- CaBiSbO₄ (Cm): DFT-PBEsol G_VRH 26.88 GPa, VRH-averaged elastic modulus E 68.03 GPa, highest Γ-point phonon frequency of the simulation cell 526.3 cm⁻¹, E_mix (ref. CaBi₂O₄ and CaSb₂O₄, both C2/m) 5.834 meV per atom, ν (Hill average) 0.266, aggregate compressional wave velocity V_P 3.665 km s⁻¹
- ScPd₆Pb₂ (P-62m): PET-OMAD-S (machine-learned potential) G_VRH 32.26 GPa, VRH-averaged elastic modulus E 89.19 GPa, C11 191.0 GPa, C12 116.6 GPa, C13 95.47 GPa, C33 153.8 GPa
- Ca₃AuIn₃Si₂ (P-62m): PET-MAD-S 1.6 (machine-learned potential) G_VRH 38.81 GPa, VRH-averaged elastic modulus E 94.98 GPa, C11 104.7 GPa, C12 34.81 GPa, C13 31.45 GPa, C33 110.7 GPa
- Ag₂NiAu (Cmmm): PET-OMat-S (machine-learned potential) G_VRH 32.12 GPa, VRH-averaged elastic modulus E 88.37 GPa, ν (Hill average) 0.376, aggregate compressional wave velocity V_P 3.624 km s⁻¹, polycrystalline transverse sound velocity 1.618 km s⁻¹, Debye temperature (elastic) 215.9 K
- WTiSiC3 (P3m1): PET-OMat-S (machine-learned potential) G_VRH 58.23 GPa, VRH-averaged elastic modulus E 158.6 GPa, C11 295.1 GPa, C12 130.3 GPa, C13 123.8 GPa, C33 382.4 GPa
- Sc₃Zn₄Si₂ (P-62m): MACE-MPA-0 (machine-learned potential) G_VRH 60.79 GPa, VRH-averaged elastic modulus E 148.1 GPa, C11 143.3 GPa, C12 39.55 GPa, C13 64.99 GPa, C33 175.0 GPa
- Cd₂Hg₂ZnSe₄S (Cm): MACE-MPA-0 (machine-learned potential) G_VRH 14.47 GPa, VRH-averaged elastic modulus E 38.99 GPa, highest Γ-point phonon frequency of the simulation cell 240.5 cm⁻¹, E_mix (ref. Cd₂Hg₂ZnS₅ and Cd₂Hg₂ZnSe₅, both Cm) 5.572 meV per atom, ν (Hill average) 0.347, aggregate compressional wave velocity V_P 3.179 km s⁻¹
- FeCo₂Ni₂ (R-3m): SevenNet-l3i5 (machine-learned potential) G_VRH 80.39 GPa, VRH-averaged elastic modulus E 207.1 GPa, C11 280.6 GPa, C12 84.49 GPa, C13 85.79 GPa, C33 410.3 GPa
- MnAgAl₂ (P4/mmm): PET-OMat-S (machine-learned potential) G_VRH 57.71 GPa, VRH-averaged elastic modulus E 147.2 GPa, C11 238.1 GPa, C12 58.12 GPa, C13 69.72 GPa, C33 138.3 GPa
- Li2BeSi (Imm2): DFT-r2SCAN G_VRH 64.68 GPa, VRH-averaged elastic modulus E 146.1 GPa, ν (Hill average) 0.130, aggregate compressional wave velocity V_P 9.238 km s⁻¹, polycrystalline transverse sound velocity 6.026 km s⁻¹, Debye temperature (elastic) 861.9 K
- Y₂Pt₂Sn (P4/mbm): PET-OMAD-S (machine-learned potential) G_VRH 38.45 GPa, VRH-averaged elastic modulus E 102.8 GPa, C11 145.8 GPa, C12 86.08 GPa, C13 85.66 GPa, C33 135.4 GPa
- InGa₂AlP₂As₂ (Fmm2): DFT-r2SCAN G_VRH 44.85 GPa, VRH-averaged elastic modulus E 112.4 GPa, E_mix (ref. Ga₃AlP₂As₂ and In₃AlP₂As₂, both Fmm2) 10.48 meV per atom, ν (Hill average) 0.253, H_V (empirical estimate) 6.772 GPa, aggregate compressional wave velocity V_P 5.498 km s⁻¹